| formula | symmetry | system | theory | electron work function [eV] |
|---|---|---|---|---|
| Ti3N2(0001) surface | R-3c, No. 167 | 7.2 Å thick film | r2SCAN | 4.67 |